Simulation summary

compound, system, method, remark, result
gas-phase reaction [WO2Cl2]2 → 2 WO2Cl2, -, CCSD(T)//PBE0-D3(BJ), not checked against measurements, dissociation enthalpy ΔH at 298 K 48.0 kJ mol⁻¹
gas-phase reaction SeH(tBu) → SeH2 + Me2C=CH2, -, transition-state theory on ωB97M-V//PBE0-D3(BJ), not checked against measurements; the program warned about an electronic state, base-10 logarithm of the high-pressure limiting rate constant (in s⁻¹) at 200 °C -11.7; base-10 logarithm of the high-pressure limiting rate constant (in s⁻¹) at 300 °C -7.2; base-10 logarithm of the high-pressure limiting rate constant (in s⁻¹) at 400 °C -4.0
nitrogen substituting for oxygen in amorphous In2O3, "at an O site originally bonded to In at 2.07 Å, In at 2.08 Å, In at 2.14 Å", DD-PBE0, "a learned potential made the glass; not checked against measurements, and a related check on crystals missed; one site in one model", "energy change on filling the oxygen vacancy from ½N2 (charge 0 before and -1 after, Fermi level at the conduction band edge, negative if favourable) 1.25 eV; energy change on filling the oxygen vacancy from ½N2 (charge +2 before and -1 after, Fermi level at the conduction band edge, negative if favourable) 1.79 eV"
I abstraction from adsorbed cyclo[CH(SiI)CHCHCHCH] giving adsorbed cyclo[CH(Si)CHCHCHCH] and adsorbed I on Ru/Si-terminated CsCl-type RuSi(110), -, RPBE//rev-vdW-DF2, "close to its periodic image, so may depend on the cell's size; the barrier may be far too high, as the path may not begin at the reactant's lowest pose; DFT didn't follow the whole path", energy barrier for the surface reaction from the adsorbed initial state 0.72 eV
aqueous cleavage of the Si-F bond of Si(SiH3)3-F (a cluster model of silicon after a halogen's etch) by water (helped by F⁻), "3 further explicit waters, etchant at 1 mol/L, associative path", PBE0-D3(BJ)/SMD//B3LYP-D4, this method missed its lab check, "free energy of the pre-reaction complex with respect to the isolated reactants at 25 °C 28.9 kJ mol⁻¹; ΔG(separated reactants → TS1) for Si-O formation with 2 H transfers at 25 °C 49.5 kJ mol⁻¹; ΔG(separated reactants → intermediate adduct) at 25 °C 45.4 kJ mol⁻¹; Gibbs energy at 25 °C of the second transition state, where the silicon–fluorine bond breaks, referenced to infinitely separated reactants 53.6 kJ mol⁻¹; ΔG of the product complex vs. separated reactants (25 °C) 13.2 kJ mol⁻¹"
the gas-phase dissociative ionization e⁻ + RhI3 → RhI2⁺ (rearranged) + I + 2 e⁻, -, r²SCAN-D4//ωB97X-D3(BJ), "not checked against measurements; includes a large, rough spin-orbit shift; a ground state's spin is unsure", 0 K thermochemical threshold energy 10.77 eV
clean Ru(0001) surface after uptake of 15.9 Cl atoms/nm², "reaction 1/2 Cl2(g) → Cl(surface), 0.76 nm² cell", r²SCAN+rVV10, "this method missed its lab check; a rebuilt layer, which a real surface needn't reach", "avg. reaction energy, zero to current coverage -1.60 eV; average reaction energy from 11.9 per nm² to this coverage -0.25 eV"
"isolated slab of 12 cation layers cleaved from bulk α-Al2O3 (corundum, R-3c) along the (10-10) plane", "indexed on a 4.8 × 4.8 × 13.0 Å cell, with 2 × (O replaced by 2 F) on each face per 62 Å² cell", PBEsol on r²SCAN+rVV10 geometries, not checked against measurements, "surface energy (mean of both faces, relative to the crystal and free HF and H2O at 0 K) 1.0 J/m^2; energy relative to the bulk α (corundum, R-3c) phase and free HF and H2O at 0 K 167.5 meV per cation; substitution energy per O replaced with 2 F, relative to the clean slab, with HF as reactant and H2O as by-product (negative if exothermic) -2.400 eV; vacuum-level difference ΔE_vac between the two sides (absolute value) 0.69 eV"
amorphous InGaZnO4 with a low mass density of 5.24 g cm⁻³, "Ga atom (bonded to 4 O; 2.33 Å from the defect) at interstitial H (charge -1; as a hydroxyl; nearest metals Ga at 2.3 Å, Zn at 2.6 Å, Ga at 2.7 Å, Ga at 3.0 Å and In at 3.6 Å)", LAK on r²SCAN geometries, "such values missed their lab check; a learned potential made the glass; metals trap two of the electrons, and in HSE06 such forms are almost never as stable as charge +1", C_Q(⁷¹Ga) 15.0 MHz
third transition state in the aqueous cleavage of the Si-Sb bond of SiH2(OH)-SbH2 (a cluster model of antimony-doped silicon) by OH⁻, "3 further explicit waters, etchant at 1 mol/L, associative path; at this point: H transfer", B3LYP-D4/C-PCM, -, Si–Sb distance to the leaving group 4.235 Å; imaginary frequency magnitude 1186 1/cm
(11-26) twin grain boundary in WC-structure TaN, -, PBEsol, not checked against measurements, interfacial work of separation 4.41 J/m^2
single Zr adatom on a free-standing pristine 1H-WS2 monolayer, -, r²SCAN+rVV10, not checked against measurements; assumes that the spin changes freely, penetration barrier through the sheet from the landing site 3.55 eV